Simulation summary

Q: What does B3LYP-D4/C-PCM with 12 explicit outer waters give for the [Ga(CN)(H2O)5]²⁺ complex in water (octahedral, singlet, ligand bound by 1 C; ligand, in any protonation state: cyanide)?
A: The ⟨r(Ga–C_lig)⟩ is 2.054 Å, the mean Ga–O(aqua) distance is 2.022 Å, the no. of H-bonds donated to outer H₂O is 10 and the n_HB accepted from outer-shell waters is 2.